Simulation summary

At the HSE12 level, MgP2O6 (space group P-31m) shows a calculated E_g of 9.09 eV.
At the HISS level, intermetallic Cu6InSn (space group P-6m2) shows a calculated E_g of 0.00 eV.